amorphous form of InGaZnO<sub>4</sub>, O atom (neighbours Ga at 1.85 Å (which has 4 O), Zn at 2.10 Å (4 O), Zn at 2.14 Å (5 O), In at 2.22 Å (4 O); 2.32 Å from the defect) at an O vacancy (charge 0; the missing O was bonded to 2 In, 1 Ga and 1 Zn; nearest metals In at 2.0 Å, In at 2.1 Å, Ga at 2.4 Å, Zn at 2.4 Å and In at 3.2 Å) / r2SCAN with a full core hole (remark: such values missed their lab check; a learned potential made the glass) / O K-edge NEXAFS onset shift referenced to the same atom without the defect: -0.21 eV / defect-induced shift of the same atom's O K-edge absorption centroid: -0.47 eV